Q: What does DFT (r2SCAN) give for CsPt4Al4 (I4/m, no. 87)?
A: The E_f is -0.78 eV per atom.

Task: estimate the DFT (r2SCAN) result for Pd5B (Cmcm, no. 63).
Answer: E_f -0.17 eV per atom

Q: What does r2SCAN+U give for Ag2Cr2O7 (P-1, no. 2)?
A: The E_f is -1.29 eV per atom.
In the lab, it shows a formation enthalpy of -1218 kJ/mol (298 K).

Task: estimate the DFT (r2SCAN) result for BaNiC2 (Amm2, no. 38).
Answer: E_f -0.10 eV per atom

Q: What does hybrid DFT (HSE06) give for InAlS3 (C2/m)?
A: The E_f is -0.92 eV per atom.

Q: What does DFT (r2SCAN) give for Ac2Sn2O7 (Fd-3m)?
A: The E_f is -2.76 eV per atom.

Q: What does r2SCAN+rVV10 give for Na17CaDy7Cl40 (P1, no. 1)?
A: The E_f is -2.39 eV per atom.

Q: What does DFT (r2SCAN) give for SmZnPO (R-3m)?
A: The E_f is -2.06 eV per atom.

Task: estimate the DFT (PBE) result for ReGa (P4/nmm).
Answer: E_f -0.01 eV per atom

Q: What does DFT (PBEsol) give for Ni2P (Pnma)?
A: The E_f is -0.54 eV per atom.
Experimentally, Ni2P (P-62m) has a formation enthalpy of -44 kcal/mol (298 K).

Q: What does DFT (r2SCAN) give for Li2Sr3Rh7 (R-3m, no. 166)?
A: The E_f is -0.22 eV per atom.

Q: What does DFT (r2SCAN) give for Ca2IrBe (P-3m1)?
A: The E_f is -0.33 eV per atom.